Simulation summary

We ran optB86b-vdW on r²SCAN geometries on silicon diffusing by the vacancy mechanism in rhodium aluminide in Pm-3m, cubic (occupying the Al lattice site, associated with a missing Al atom) (remark: not checked against measurements) and found that its Eb(solute–vacancy), with Eb > 0 for attraction is 0.29 eV.